Relaxed structures from a DFT study of an As vacancy near the interface of pseudomorphic In0.5Al0.5As on In0.5Ga0.5As(001)

They can include metastable forms and reference structures, such as a clean host or a free molecule. Learned potentials proposed many of the starting structures, and made any amorphous part.

A periodic cell (Al48As191Ga48In96, charge +2, net moment 1 μB), relaxed in HSE06:
383
Lattice="11.8138 11.8138 0 -11.8138 11.8138 0 0 0 35.1779" pbc="T T T"
As -4.312 4.424 0.689
As 1.595 4.421 0.692
As -1.595 7.377 0.691
As 4.313 7.377 0.69
As -10.217 10.328 0.692
As -4.311 10.331 0.691
As 1.596 10.331 0.689
As 7.503 10.33 0.689
As -7.5 13.281 0.695
As -1.592 13.285 0.689
As 4.313 13.286 0.688
As 10.219 13.284 0.688
As -4.309 16.235 0.691
As 1.597 16.239 0.688
As -1.592 19.191 0.691
As 4.313 19.191 0.688
In 0 11.805 2.15
In 5.906 11.806 2.146
In -5.907 17.71 2.149
In 5.905 17.712 2.149
In -0.002 23.618 2.148
In -0.003 5.895 2.151
Ga -2.955 8.851 2.158
Ga 2.952 8.851 2.156
In -5.907 11.8 2.157
Ga -8.862 14.755 2.16
Ga -2.951 14.757 2.159
Ga 2.954 14.76 2.155
Ga 8.858 14.758 2.155
In 0.002 17.711 2.151
Ga -2.953 20.665 2.156
Ga 2.954 20.661 2.159
As -1.592 4.418 3.623
As 4.319 4.419 3.623
As -4.319 7.37 3.624
As 1.589 7.369 3.622
As -7.495 10.319 3.629
As -1.588 10.329 3.623
As 4.319 10.328 3.621
As 10.225 10.328 3.623
As -10.226 13.273 3.626
As -4.312 13.274 3.626
As 1.592 13.279 3.623
As 7.496 13.276 3.622
As -1.584 16.234 3.626
As 4.317 16.236 3.623
As -4.314 19.181 3.622
As 1.593 19.18 3.628
In -0.008 2.933 5.083
Ga -2.959 5.89 5.083
Ga 2.95 5.889 5.08
In -5.909 8.836 5.094
In -0.004 8.845 5.08
In 5.907 8.845 5.077
Ga -8.864 11.791 5.085
Ga -2.949 11.799 5.09
Ga 2.956 11.802 5.081
Ga 8.859 11.8 5.082
In -5.905 14.751 5.082
In 0.005 14.755 5.087
In 5.905 14.754 5.079
Ga -2.95 17.706 5.086
Ga 2.957 17.704 5.092
In 0 20.66 5.081
As 1.59 10.321 6.55
As -7.493 13.265 6.547
As -4.322 4.411 6.558
As 1.587 4.409 6.551
As -1.596 7.369 6.551
As 4.318 7.366 6.55
As -10.226 10.315 6.561
As -4.316 10.32 6.558
As 7.5 10.315 6.553
As -1.581 13.277 6.562
As 4.317 13.278 6.554
As 10.216 13.273 6.562
As -4.31 16.222 6.555
As 1.597 16.223 6.567
As -1.584 19.181 6.557
As 4.321 19.169 6.572
In -0.014 5.88 8.003
Ga -2.96 8.838 8.015
Ga 2.945 8.835 8
In -5.904 11.797 8.019
In 0.009 11.797 8.019
In 5.912 11.8 8.001
Ga -8.868 14.73 7.997
Ga -2.947 14.75 8.022
Ga 2.961 14.747 8.028
Ga 8.851 14.751 8.02
In -5.903 17.701 8.004
In 0.007 17.707 8.02
In 5.902 17.68 8.04
Ga -2.949 20.656 8.015
Ga 2.957 20.655 8.021
In -0.007 23.606 8.018
As -1.599 4.412 9.489
As 4.327 4.382 9.456
As -4.325 7.365 9.491
As 1.581 7.359 9.476
As -7.499 10.325 9.488
As -1.596 10.329 9.483
As 4.315 10.317 9.47
As 10.218 10.315 9.501
As -10.229 13.269 9.487
As -4.31 13.272 9.492
As 1.6 13.268 9.506
As 7.485 13.266 9.499
As -1.58 16.227 9.494
As 4.324 16.192 9.532
As -4.307 19.168 9.484
As 1.6 19.174 9.494
In -0.014 2.926 10.941
Ga 2.927 5.824 10.885
Ga -2.97 5.881 10.945
In -5.913 8.848 10.949
In -0.033 8.822 10.927
In 5.915 8.852 10.908
Ga 2.982 11.789 10.939
In 0.018 20.663 10.948
Ga -8.861 11.799 10.95
Ga -2.953 11.798 10.961
Ga 8.857 11.806 10.955
In -5.905 14.743 10.951
In 5.901 14.694 11.011
In 0.01 14.755 10.959
Ga -2.94 17.704 10.956
Ga 2.963 17.703 10.963
As 4.358 7.281 12.337
As -4.331 4.41 12.434
As 1.577 4.404 12.416
As -1.611 7.365 12.423
As -10.221 10.328 12.426
As -4.328 10.33 12.422
As 1.571 10.339 12.42
As 7.502 10.278 12.428
As -7.498 13.278 12.421
As -1.579 13.278 12.43
As 10.216 13.271 12.432
As -4.307 16.222 12.417
As 1.603 16.221 12.436
As -1.561 19.175 12.417
As 4.314 19.193 12.428
As 4.317 13.178 12.533
Ga 2.67 8.502 13.55
In -5.906 5.912 13.887
In -0.039 5.861 13.869
Ga -2.982 8.844 13.879
Ga -8.856 8.859 13.894
In -11.804 11.805 13.892
In -5.912 11.806 13.894
In -0.041 11.783 13.925
Ga -8.869 14.744 13.879
Ga -2.952 14.753 13.896
Ga 2.986 14.782 13.91
Ga 8.856 14.756 13.881
In -5.896 17.667 13.902
In 0.022 17.713 13.901
Ga -2.905 20.653 13.88
In 5.982 11.717 13.982
As -4.308 19.196 15.317
As -1.605 4.41 15.376
As 4.313 4.405 15.354
As -4.326 7.384 15.368
As 1.559 7.363 15.374
As -7.499 10.336 15.364
As -1.645 10.336 15.363
As 10.228 10.337 15.364
As -10.223 13.286 15.361
As -4.327 13.293 15.361
As 1.558 13.316 15.352
As 7.5 13.291 15.406
As -1.605 16.26 15.351
As 4.313 16.267 15.374
As 1.59 19.206 15.367
In 0.022 2.961 16.832
Ga -2.953 5.92 16.829
Ga 2.984 5.893 16.812
In -5.912 8.868 16.837
In -0.043 8.89 16.805
In 5.993 8.947 16.752
Ga -8.856 11.816 16.83
Ga -2.984 11.829 16.845
Ga 8.908 11.838 16.843
In -5.906 14.763 16.844
In 5.92 14.823 16.827
Ga -2.957 17.731 16.843
Ga 2.944 17.745 16.845
In 0.009 20.685 16.84
In -0.04 14.815 16.863
Ga 2.66 12.183 17.183
As 4.315 7.495 18.192
As -4.304 4.453 18.313
As 1.608 4.455 18.292
As -1.584 7.395 18.299
As -10.216 10.347 18.303
As -4.324 10.345 18.308
As 1.569 10.339 18.307
As 7.507 10.398 18.301
As -7.504 13.296 18.301
As -1.615 13.309 18.304
As 10.246 13.313 18.313
As -4.327 16.265 18.296
As 1.583 16.269 18.314
As -1.602 19.217 18.296
As 4.311 19.21 18.308
As 4.358 13.393 18.393
In 5.901 5.98 19.719
Al -2.942 2.971 19.766
Al 2.963 2.973 19.757
In -5.906 5.932 19.78
In 0.01 5.92 19.769
Al -8.862 8.875 19.772
Al -2.953 8.875 19.761
Al 2.981 8.891 19.771
Al 8.857 8.872 19.764
In -11.796 11.826 19.781
In -5.913 11.827 19.78
In 5.917 11.821 19.826
In -0.038 11.854 19.806
Al -2.969 14.792 19.775
Al 2.931 14.846 19.832
In -0.014 17.749 19.786
As -1.591 4.446 21.227
As 4.314 4.481 21.19
As -4.301 7.406 21.231
As 1.612 7.413 21.209
As -7.509 10.348 21.234
As -1.607 10.342 21.24
As 4.305 10.354 21.25
As 10.208 10.356 21.221
As -10.204 13.318 21.227
As -4.315 13.312 21.23
As 1.591 13.318 21.244
As 7.515 13.324 21.24
As -1.609 16.261 21.232
As -4.318 19.226 21.222
As 1.593 19.221 21.235
As 4.316 16.289 21.266
In 0.006 2.97 22.702
Al -2.947 5.925 22.695
Al 2.96 5.932 22.685
In -5.905 8.88 22.703
In 0.011 8.877 22.702
In 5.911 8.874 22.72
Al -8.857 11.836 22.696
Al -2.961 11.837 22.701
Al 2.946 11.84 22.714
Al 8.865 11.832 22.702
In -5.911 14.809 22.682
In -0.014 14.796 22.718
In 5.91 14.79 22.72
Al -2.963 17.74 22.695
Al 2.946 17.758 22.719
In -0.007 20.697 22.704
As 1.607 4.455 24.147
As -7.502 13.321 24.143
As -4.299 4.454 24.163
As -1.591 7.398 24.154
As 4.305 7.397 24.161
As -10.216 10.361 24.155
As -4.306 10.357 24.159
As 1.6 10.355 24.165
As 7.509 10.36 24.162
As -1.605 13.305 24.164
As 4.308 13.308 24.166
As 10.219 13.307 24.158
As -4.312 16.266 24.157
As 1.597 16.266 24.166
As -1.607 19.215 24.154
As 4.31 19.223 24.168
In 0 0.015 25.632
Al -2.95 2.969 25.627
Al 2.956 2.973 25.618
In -5.906 5.925 25.633
In 0.005 5.92 25.627
In 5.905 5.921 25.634
Al -8.864 8.884 25.627
Al -2.949 8.877 25.622
Al 2.954 8.875 25.631
Al 8.859 8.875 25.629
In -5.909 11.839 25.62
In -0.004 11.831 25.634
In 5.907 11.829 25.637
Al -2.96 14.785 25.627
Al 2.95 14.786 25.632
In -0.008 17.741 25.631
As -1.594 4.442 27.085
As 4.306 4.441 27.087
As -4.301 7.4 27.085
As 1.602 7.396 27.088
As -1.599 10.347 27.088
As 4.308 10.348 27.09
As 10.215 10.348 27.087
As -7.505 10.358 27.081
As -10.21 13.308 27.081
As -4.308 13.305 27.086
As 1.6 13.304 27.09
As 7.51 13.306 27.088
As -1.603 16.257 27.087
As 4.309 16.257 27.088
As -4.308 19.211 27.088
As 1.599 19.215 27.085
In -5.907 8.875 28.548
In 0.002 2.963 28.553
Al -2.951 5.917 28.551
Al 2.953 5.915 28.554
In 0 8.87 28.555
In 5.905 8.869 28.559
Al -8.861 11.828 28.55
Al -2.955 11.825 28.551
Al 2.952 11.824 28.555
Al 8.86 11.823 28.554
In -5.909 14.777 28.555
In -0.003 14.779 28.554
In 5.907 14.778 28.556
Al -2.956 17.731 28.554
Al 2.952 17.734 28.551
In -0.002 20.684 28.556
As -4.304 4.439 30.013
As 1.602 4.436 30.016
As -1.598 7.39 30.014
As 4.308 7.388 30.017
As -10.212 10.346 30.011
As -4.306 10.345 30.013
As 1.601 10.343 30.016
As 7.508 10.344 30.015
As -7.506 13.298 30.015
As -1.6 13.298 30.014
As 4.308 13.297 30.014
As 10.217 13.297 30.013
As -4.307 16.251 30.015
As 1.601 16.253 30.012
As -1.6 19.204 30.015
As 4.309 19.208 30.009
In 0 0.003 31.478
Al -2.953 2.957 31.478
Al 2.953 2.956 31.481
In -5.907 5.913 31.475
In -0.001 5.91 31.479
In 5.905 5.908 31.481
Al -8.86 8.866 31.476
Al -2.954 8.864 31.478
Al 2.952 8.863 31.481
Al 8.859 8.863 31.48
In -5.908 11.817 31.478
In -0.002 11.818 31.478
In 5.905 11.817 31.479
Al -2.955 14.771 31.48
Al 2.952 14.772 31.477
In -0.001 17.725 31.478
As -1.599 4.431 32.942
As 4.308 4.43 32.945
As -4.306 7.383 32.941
As 1.601 7.381 32.944
As -7.505 10.339 32.941
As -1.599 10.339 32.942
As 4.308 10.339 32.942
As 10.216 10.338 32.941
As -10.212 13.288 32.944
As -4.306 13.289 32.942
As 1.601 13.29 32.94
As 7.508 13.29 32.94
As -1.598 16.246 32.942
As 4.309 16.247 32.938
As -4.305 19.195 32.943
As 1.602 19.198 32.939
In -0.001 2.95 34.401
Al -2.955 5.904 34.406
Al 2.952 5.902 34.408
In -5.908 8.858 34.401
In -0.002 8.857 34.402
In 5.905 8.857 34.401
Al -8.86 11.809 34.408
Al -2.954 11.811 34.407
Al 2.952 11.812 34.405
Al 8.859 11.81 34.405
In -5.908 14.761 34.404
In 0 14.764 34.4
In 5.906 14.766 34.398
Al -2.953 17.717 34.407
Al 2.954 17.719 34.404
In 0 20.671 34.401

A periodic cell (Al48As191Ga48In96, charge +1), relaxed in HSE06:
383
Lattice="11.8138 11.8138 0 -11.8138 11.8138 0 0 0 35.1779" pbc="T T T"
As -4.312 4.423 0.691
As 1.595 4.423 0.696
As -1.596 7.376 0.694
As 4.313 7.378 0.693
As -10.216 10.327 0.696
As -4.313 10.33 0.695
As 1.595 10.332 0.691
As 7.504 10.33 0.691
As -7.499 13.279 0.701
As -1.594 13.284 0.693
As 4.313 13.285 0.689
As 10.22 13.283 0.692
As -4.309 16.236 0.696
As 1.597 16.238 0.69
As -1.591 19.19 0.694
As 4.313 19.189 0.691
In -0.005 5.895 2.158
Ga -2.957 8.849 2.165
Ga 2.952 8.852 2.161
In -5.908 11.797 2.168
In -0.001 11.805 2.156
In 5.906 11.805 2.152
Ga -8.863 14.755 2.168
Ga -2.951 14.757 2.167
Ga 2.954 14.758 2.16
Ga 8.858 14.756 2.161
In -5.907 17.711 2.156
In 0.003 17.71 2.159
In 5.904 17.709 2.155
Ga -2.952 20.665 2.163
Ga 2.954 20.659 2.167
In -0.001 23.616 2.156
As -1.594 4.417 3.631
As 4.319 4.42 3.63
As -4.32 7.366 3.631
As 1.589 7.37 3.628
As -7.495 10.313 3.641
As -1.589 10.327 3.629
As 4.319 10.327 3.626
As 10.226 10.325 3.63
As -10.226 13.272 3.634
As -4.312 13.274 3.635
As 1.592 13.276 3.627
As 7.496 13.274 3.628
As -1.583 16.231 3.634
As 4.318 16.231 3.629
As -4.314 19.182 3.629
As 1.595 19.177 3.636
In -0.011 2.931 5.096
Ga -2.963 5.887 5.096
Ga 2.95 5.891 5.091
In -5.91 8.827 5.11
In -0.003 8.845 5.091
In 5.908 8.847 5.089
Ga -8.866 11.789 5.097
Ga -2.948 11.797 5.101
Ga 2.956 11.8 5.091
Ga 8.858 11.797 5.094
In 5.904 14.748 5.092
In -5.906 14.753 5.093
In 0.008 14.751 5.099
Ga -2.949 17.706 5.096
Ga 2.958 17.698 5.104
In 0.001 20.657 5.093
As -4.323 4.405 6.57
As 1.584 4.41 6.558
As -1.596 7.367 6.559
As 4.317 7.367 6.559
As -10.229 10.314 6.574
As -4.318 10.318 6.566
As 1.592 10.319 6.56
As 7.499 10.315 6.564
As -7.495 13.266 6.555
As -1.577 13.271 6.573
As 4.318 13.271 6.566
As 10.215 13.269 6.573
As -4.311 16.225 6.564
As 1.602 16.216 6.579
As -1.584 19.179 6.566
As 4.324 19.154 6.59
In -0.016 5.878 8.018
Ga -2.962 8.834 8.027
Ga 2.951 8.84 8.02
In -5.906 11.796 8.03
In 0.019 11.795 8.039
In 5.909 11.792 8.024
Ga -8.871 14.73 8.009
Ga -2.945 14.749 8.029
Ga 2.967 14.739 8.05
Ga 8.844 14.741 8.039
In -5.903 17.707 8.021
In 0.009 17.702 8.029
Ga 2.956 20.648 8.031
Ga -2.948 20.655 8.031
In -0.017 23.599 8.039
In 5.897 17.656 8.069
As -1.601 4.407 9.498
As 4.323 4.385 9.464
As -4.328 7.359 9.5
As 1.58 7.358 9.484
As -7.501 10.323 9.496
As -1.597 10.326 9.492
As 4.319 10.311 9.495
As 10.207 10.314 9.522
As -10.233 13.268 9.494
As -4.312 13.275 9.498
As 1.615 13.255 9.529
As 7.484 13.257 9.519
As -1.577 16.221 9.499
As -4.308 19.171 9.497
As 1.604 19.166 9.504
As 4.338 16.154 9.572
Ga 2.931 5.83 10.9
In -0.035 8.817 10.938
In 5.944 8.873 10.948
In -0.018 2.921 10.958
Ga -2.98 5.869 10.957
In -5.916 8.844 10.958
Ga -8.864 11.8 10.961
Ga -2.955 11.8 10.968
Ga 3.009 11.796 10.989
Ga 8.831 11.788 10.996
In -5.904 14.75 10.962
In 0.017 14.751 10.965
Ga -2.933 17.704 10.962
Ga 2.967 17.686 10.973
In 0.016 20.656 10.958
In 5.891 14.628 11.082
As 4.365 7.285 12.342
As -4.335 4.394 12.445
As 1.576 4.406 12.421
As -1.618 7.359 12.427
As -10.224 10.329 12.433
As -4.331 10.33 12.425
As 1.568 10.332 12.426
As -7.5 13.283 12.426
As -1.58 13.28 12.434
As 10.214 13.265 12.44
As -4.309 16.231 12.422
As 1.617 16.2 12.448
As -1.559 19.169 12.423
As 4.315 19.184 12.434
As 7.464 10.325 12.495
As 4.377 13.075 12.637
Ga 2.683 8.509 13.563
In -0.05 5.852 13.877
Ga -2.988 8.839 13.883
In -5.914 11.81 13.897
In -0.042 11.779 13.927
Ga 3.009 14.734 13.9
Ga 8.828 14.718 13.899
Ga -8.864 14.755 13.89
Ga -2.952 14.762 13.897
In -5.868 17.701 13.925
In 0.028 17.703 13.898
In 5.902 17.709 13.898
Ga -2.936 20.64 13.871
Ga 2.955 20.669 13.896
In -0.003 23.61 13.907
In 5.81 11.415 14.289
As -1.618 4.395 15.374
As 4.314 4.431 15.35
As -4.33 7.377 15.369
As 1.551 7.363 15.369
As -7.501 10.336 15.364
As -1.652 10.336 15.363
As 10.208 10.335 15.364
As 7.46 13.226 15.361
As -10.224 13.289 15.36
As -4.331 13.301 15.359
As 1.548 13.317 15.357
As 4.314 16.241 15.378
As -1.618 16.278 15.353
As 1.59 19.202 15.368
As -4.351 19.263 15.364
In 5.813 9.252 16.446
In 0.027 2.971 16.834
Ga -2.951 5.913 16.828
Ga 3.007 5.941 16.823
In -5.914 8.865 16.835
In -0.043 8.895 16.802
Ga -8.859 11.82 16.829
Ga -2.989 11.835 16.841
In -5.912 14.781 16.834
In 5.949 14.79 16.805
Ga 2.95 17.733 16.835
Ga -2.986 17.771 16.826
In -0.003 20.692 16.825
Ga 8.877 11.848 16.853
In -0.051 14.825 16.855
Ga 2.677 12.175 17.166
As 4.369 7.599 18.093
As 7.469 10.347 18.235
As -4.304 4.444 18.308
As 1.621 4.474 18.28
As -1.584 7.396 18.295
As -10.218 10.346 18.297
As -4.326 10.345 18.305
As 1.566 10.348 18.302
As -7.504 13.305 18.295
As -1.623 13.316 18.301
As 10.249 13.319 18.307
As -4.331 16.282 18.285
As 1.582 16.267 18.309
As -1.604 19.223 18.29
As 4.309 19.206 18.304
As 4.366 13.39 18.387
In 5.89 6.048 19.648
Al 2.966 2.99 19.748
Al 3.003 8.888 19.728
Al 8.833 8.889 19.727
In 0.016 0.019 19.769
Al -2.933 2.972 19.762
In -5.903 5.925 19.767
In 0.018 5.925 19.762
Al -8.864 8.874 19.762
Al -2.954 8.874 19.755
In -5.916 11.831 19.77
In 5.947 11.799 19.784
In -0.04 11.861 19.795
Al -2.979 14.806 19.763
Al 2.935 14.84 19.819
In -0.018 17.754 19.769
As -1.586 4.453 21.223
As 4.327 4.52 21.15
As -4.302 7.402 21.224
As 1.625 7.424 21.189
As -7.511 10.35 21.226
As -1.607 10.346 21.232
As 4.308 10.362 21.226
As 10.199 10.36 21.2
As -10.199 13.325 21.216
As -4.317 13.318 21.221
As 1.591 13.319 21.238
As 7.515 13.32 21.227
As -1.611 16.266 21.224
As -4.319 19.234 21.203
As 1.591 19.221 21.228
As 4.314 16.287 21.258
In 0.01 2.972 22.692
Al -2.944 5.926 22.689
Al 2.966 5.939 22.666
In -5.906 8.878 22.691
In 0.02 8.879 22.683
In 5.909 8.882 22.696
Al -8.858 11.841 22.686
Al -2.963 11.841 22.691
Al 2.952 11.836 22.697
Al 8.867 11.834 22.688
In -5.918 14.832 22.651
In -0.017 14.797 22.704
In 5.911 14.784 22.702
Al -2.969 17.749 22.678
Al 2.943 17.756 22.708
In -0.017 20.703 22.682
As 1.613 4.461 24.136
As -1.586 7.404 24.144
As -10.219 10.361 24.142
As -7.5 13.334 24.126
As -4.313 16.27 24.145
As -1.609 19.219 24.144
As -4.3 4.451 24.153
As 4.308 7.404 24.15
As -4.308 10.357 24.151
As 1.602 10.357 24.156
As 7.509 10.361 24.152
As -1.606 13.307 24.157
As 4.308 13.308 24.157
As 10.221 13.309 24.15
As 1.594 16.265 24.159
As 4.309 19.222 24.161
In 0.002 0.017 25.621
Al -2.948 2.969 25.618
Al 2.957 2.978 25.608
In -5.906 5.922 25.621
In 0.009 5.923 25.614
In 5.904 5.926 25.621
Al -8.866 8.886 25.616
Al -2.948 8.877 25.612
Al 2.956 8.876 25.621
Al 8.858 8.878 25.618
In -5.911 11.847 25.604
In -0.004 11.83 25.622
In 5.908 11.829 25.625
Al -2.963 14.788 25.616
Al 2.95 14.784 25.622
In -0.011 17.744 25.619
As -1.592 4.445 27.077
As 4.308 4.445 27.081
As -4.302 7.399 27.076
As 1.603 7.397 27.083
As -1.599 10.349 27.082
As 4.309 10.35 27.084
As -7.505 10.362 27.07
As 10.216 10.351 27.08
As -10.208 13.31 27.074
As -4.309 13.307 27.079
As 1.599 13.304 27.083
As 7.511 13.306 27.082
As -1.605 16.259 27.08
As 4.309 16.257 27.081
As -4.307 19.213 27.082
As 1.598 19.215 27.077
In 0.004 2.965 28.546
Al -2.951 5.918 28.544
Al 2.954 5.917 28.55
In -5.908 8.877 28.537
In -0.001 8.87 28.549
Al -8.86 11.83 28.544
Al -2.957 11.825 28.545
Al 2.952 11.823 28.549
Al 8.862 11.824 28.548
In -5.909 14.779 28.549
In -0.005 14.78 28.546
In 5.907 14.778 28.548
Al -2.957 17.732 28.549
Al 2.951 17.734 28.543
In -0.001 20.686 28.549
In 5.906 8.87 28.552
As -4.303 4.438 30.008
As 1.603 4.437 30.014
As -1.599 7.391 30.011
As 4.308 7.39 30.015
As -10.211 10.347 30.008
As -4.308 10.345 30.009
As 1.6 10.344 30.013
As 7.51 10.345 30.012
As -7.506 13.299 30.012
As -1.601 13.298 30.01
As 4.308 13.298 30.011
As 10.219 13.299 30.01
As -4.307 16.251 30.013
As 1.6 16.252 30.008
As -1.599 19.205 30.011
As 4.309 19.209 30.003
In 0.002 0.004 31.476
Al -2.952 2.958 31.475
Al 2.953 2.957 31.481
In -5.908 5.914 31.47
In -0.001 5.911 31.477
In 5.906 5.91 31.48
Al -8.86 8.866 31.473
Al -2.956 8.864 31.475
Al 2.952 8.864 31.479
Al 8.861 8.864 31.479
In -5.908 11.818 31.476
In -0.004 11.818 31.476
In 5.906 11.818 31.476
Al -2.956 14.771 31.478
Al 2.951 14.772 31.474
In -0.001 17.725 31.475
As -1.598 4.432 32.942
As 4.309 4.43 32.947
As -4.307 7.383 32.94
As 1.6 7.382 32.944
As -7.505 10.338 32.941
As -1.601 10.339 32.942
As 4.308 10.339 32.941
As 10.218 10.339 32.942
As -10.211 13.288 32.945
As -4.307 13.289 32.943
As 1.6 13.29 32.939
As 7.509 13.29 32.94
As -1.599 16.246 32.941
As 4.309 16.247 32.936
As -4.305 19.196 32.944
As 1.602 19.197 32.938
In -0.001 2.95 34.404
Al -2.955 5.904 34.407
Al 2.951 5.903 34.411
In -5.908 8.857 34.404
In -0.004 8.857 34.404
In 5.906 8.857 34.404
Al -8.86 11.809 34.412
Al -2.956 11.81 34.41
Al 2.952 11.812 34.406
Al 8.861 11.811 34.406
In -5.908 14.761 34.41
In -0.001 14.764 34.403
In 5.906 14.765 34.399
Al -2.953 17.717 34.41
Al 2.953 17.718 34.404
In 0.001 20.67 34.404
